| crystal | space group | case | method | result |
|---|---|---|---|---|
| Sc2C3N6 | C2/m, monoclinic | - | PET-OMAD-S (machine-learned potential) | VRH shear modulus G 56.82 GPa; Young's modulus (Voigt–Reuss–Hill average) 147.2 GPa; Poisson's ratio (Voigt–Reuss–Hill average) 0.295; longitudinal sound speed in the polycrystalline material 8.143 km/s; transverse acoustic velocity v_T in polycrystalline form 4.390 km/s; θ_D from elastic constants 661.0 K |
| V2Al | Cmcm, orthorhombic | - | SCAN+rVV10 | V/N 13.8 Å³/atom |
| Ba3In4O9 | R-3, rhombohedral | at the lattice parameters of Ba3Sc4O9 | r2SCAN | calculated band gap 2.65 eV |
| KNa2Au3SbP | R3m, rhombohedral | biaxial ε_∥ = -1.6%, (0001) plane | r2SCAN | V/N 24.5 Å³/atom |
| AgSiP | R3m, rhombohedral | - | HSE06 | lowest ω_opt(Γ) (< 0 if imaginary) 83.68 1/cm |
| Ru2Co | P63/mmc, hexagonal | at the lattice parameters of Fe2Co | PBEsol | average nearest-neighbor distance ⟨d_NN⟩ 2.335 Å; average distance from the Ru site to its 8 nearest neighbors 2.493 Å |
| CaMgBiH | P4/nmm, tetragonal | - | HSE06 | ΔE_f -0.61 eV atom⁻¹ |
| Rb2AsPS4 | P1, triclinic | - | r2SCAN | ΔE_f -0.79 eV atom⁻¹ |